Calculated properties

## Se (space group #20)
r²SCAN+rVV10 and r²SCAN results
strongest IR peak position: 296 cm⁻¹
integrated intensity of the strongest infrared absorption band: 6.19 km/mol
IR intensity summed over all modes: 9.29 km/mol
largest ωLO among the polar modes: 298 cm⁻¹

## Ba3Cd2Sb4 (space group C2/m)
r²SCAN + spin-orbit coupling results
remark: The undoped crystal's own electrons and holes change the coefficient by 10 μV/K or more up to 10²⁰ per cm³ at 300 K, up to 10²⁰ at 600 K and up to 10²¹ at 900 K, and the second set's often at heavier doping and lower temperature too. Those values, of which some even have their sign reversed, hang on the overlap, and on giving electrons and holes the same relaxation time. r2SCAN can close a real gap. HSE06 gives these bands no gap
Seebeck coefficient S (undoped, DOS scattering, 300 K): -23 uV/K
Seebeck coefficient S (undoped, DOS scattering, 600 K): -44 uV/K
Seebeck coefficient S (undoped, DOS scattering, 900 K): -64 uV/K